* Sr2PtGe (P2_1/m, #11): r2SCAN meta-GGA enthalpy of formation -0.82 eV/atom
* NiRh4Ir4 (I4/mmm, #139): r2SCAN meta-GGA enthalpy of formation -0.01 eV/atom
* Mg5Sn6 (Immm, #71): r2SCAN meta-GGA enthalpy of formation -0.03 eV/atom
* Mn2O(PO4) (Pnma, #62): r2SCAN+U enthalpy of formation -2.32 eV/atom